First-principles data

When the lithium actinium manganese hydride LiAcMn<sub>2</sub>H<sub>8</sub> [#148] is calculated with r²SCAN, the electron effective mass is 0.96 m_e. We ran r²SCAN on CuInF6 [R-3] and found that its electron effective mass is 15.00 m_e.